DFT results

[r²SCAN+rVV10] ZnMe2 adsorbed on amorphous Al2O3 with 7.2 OH per nm², adsorbed as the whole molecule, 0.90 per square nanometre (remark: one small patch, and a learned potential made the glass; the surface is metastable, as it has a lower form): shortest Zn-O bond length between adsorbate and surface = 2.35 Å, largest-magnitude change in Zn-C bond length on adsorption (signed) = 0.038 Å
[r²SCAN+rVV10] ZnMe2 adsorbed on hydroxylated β-Ga2O3(010), with 5.8 terminal OH and 5.8 bridging OH per nm², coverage 0.73 per nm², intact (remark: at best metastable, as a reacted form is lower in r2SCAN+rVV10): shortest Zn-O bond length between adsorbate and surface = 2.31 Å, largest-magnitude change in Zn-C bond length on adsorption (signed) = 0.044 Å